Calculated properties

Crystal & Symmetry & Case & Theory & Remark & Result \\
\hline
HfO$_{6}$Pt$_{2}$(11$\bar{2}$0) & P$\bar{3}$1m & 10.4 Å thick & HSE06 & - & ionization energy 7.4 eV \\
Cu$_{4}$MnTe$_{4}$(001) & I$\bar{4}$2m & 11.8 Å thick & PET-OMat-S (machine-learned potential) & - & γ$_{surf}$ 0.5 J m-2 \\
PtPd2Te3Se3 & R3 & sheet, 3 layers & HSE06+D3(BJ) & doubtful: this k-mesh is coarse for a metal & workfunction 4.5 eV \\
HfPdCuSi2 & I-4m2 & (100) surface, 3.8 Å film & HSE12s & - & computed band gap 0.0 eV \\
ordered Hf$_{0.5}$Zr$_{0.5}$SSe & P2$_{1}$/m & ultrathin sheet, 1 ML & HISS & - & ionization energy 6.8 eV \\
Al$_{2}$Ca$_{3}$Ge$_{4}$ & C2/m & - & r²SCAN & - & average volume per atom 22 Å³ per atom \\
MoSe$_{4}$V & Pmma & chlorine on the selenium site (Cl$_\text{Se}$) (next to 1 Mo and 2 V), 12.5% Cl doping & rVV10 & - & density of states N(E) averaged over approximately E$_{F}$ ± 0.4 eV 0.407 states/eV per atom; total spin moment m$_{s}$ of the cell 0.000 Bohr magnetons; maximum local spin moment 0.000 Bohr magnetons \\
NiRh$_{3}$(111) & Pm$\bar{3}$m & 6.4 Å thick & r²SCAN & - & density of states N(E) averaged over approximately E$_{F}$ ± 0.2 eV 1.097 states/eV per atom; spin polarization near the Fermi level -16.16 %; maximum local spin moment 1.058 Bohr magnetons \\
PdPt$_{14}$Ru & P4/mmm & neutral platinum vacancy defect (VPt) (site 2 of 5), 32-site supercell, all Δμ = 0 relative to the elemental phases & r²SCAN & - & E$_{form}$ 1.0 eV \\
ordered InP$_{0.6}$As$_{0.4}$(100) & C2 & 18.8 Å thick & rSCAN & doubtful: it includes the strain energy of another functional's geometry & γ$_{surf}$ 0.9 J m-2 \\
PtRh$_{3}$ & P6$_{3}$/mmc & neutral rhodium-on-platinum antisite defect (RhPt), 24-site supercell & r²SCAN & - & average outward displacement of the defect's nearest neighbors -0.018 Å; largest host-atom relaxation distance 0.022 Å \\
Au$_{4}$GaLa$_{2}$Si$_{3}$ & P$\bar{4}$m2 & germanium on the silicon site (GeSi) (4-fold site), sublattice concentration 1/12 & r2SCAN+rVV10 & - & density of states N(E) averaged over approximately E$_{F}$ ± 0.4 eV 0.335 states/eV per atom \\